Computed values

formula & space group & system & theory & remark & result \\
\hline
ScZn2Si & P4/mmm & - & HSE & - & near-Fermi-level density of states (DOS, window half-width ≈ 0.2 eV) 0.212 states/eV per atom; average electron speed at the Fermi level 10.36 10⁵ m/s \\
Hf3CO2 & Immm, No. 71 & constrained to the Hf3CN2 lattice & r²SCAN & - & near-Fermi-level density of states (DOS, window half-width ≈ 0.2 eV) 0.312 states/eV per atom \\
CrGeS2 & R-3m, No. 166 & - & DFT-LDA & not the ground state & near-Fermi-level density of states (DOS, window half-width ≈ 0.2 eV) 0.647 states/eV per atom; average electron speed at the Fermi level 3.350 10⁵ m/s; DOS spin polarization near E_F 67.59 %; largest single-site spin moment (m_max) 2.637 μ_B \\
Ca2GaAl & R3m & on the lattice of Ba2GaAl & optB86b-vdW+U & - & near-Fermi-level density of states (DOS, window half-width ≈ 0.2 eV) 0.482 states/eV per atom; average electron speed at the Fermi level 3.657 10⁵ m/s \\
ZrNb3C3 & R3m, No. 160 & - & HSE & - & near-Fermi-level density of states (DOS, window half-width ≈ 0.2 eV) 0.425 states/eV per atom \\
InCu2Sn4 & R-3m, No. 166 & constrained to the AgCu2Sn4 lattice & GGA-PBEsol & - & near-Fermi-level density of states (DOS, window half-width ≈ 0.2 eV) 0.350 states/eV per atom \\
ZrAgCuSn & F-43m, No. 216 & constrained to the ZrRhCuSn lattice & rMS-RPBEl & - & near-Fermi-level density of states (DOS, window half-width ≈ 0.2 eV) 0.421 states/eV per atom; average electron speed at the Fermi level 4.890 10⁵ m/s \\
ZnSbP & P3m1, No. 156 & constrained to the HgSbP lattice & HSE & - & near-Fermi-level density of states (DOS, window half-width ≈ 0.2 eV) 0.163 states/eV per atom; average electron speed at the Fermi level 4.812 10⁵ m/s \\